Computed values

Q: What does DD-PBE0 on HSE06 geometries give for the Be-Ge pair (Be_Al–Ge_Al) in AlN (aluminum nitride) (charge -1, spin 1/2, about Cs symmetry, nucleus: Al with 4 N at 1.86 to 1.90 Å, 3.16 Å from the atom with the most spin, mean of 2 alike) (remark: this charge is never the stable one)?
A: The aluminum-27 nuclear quadrupole coupling eQV_zz/h is 1.83 MHz and the Voronoi spin population of the atom is 0.011 electrons.